| Crystal | Symmetry | Case | Theory | Result |
|---|---|---|---|---|
| tetragonal NiPt4Co4(110) | I4/mmm | 11.2 Å thick | GAM | N(E) within ~0.2 eV of E_F 1.290 states/eV per atom; spin polarisation of the electronic states near the Fermi level -77.80 %; largest atomic spin magnetic moment 2.141 μ_B |
| tetragonal NiIrBaAs2 | I-4m2 | - | r2SCAN-L | N(E) within ~0.2 eV of E_F 0.920 states/eV per atom |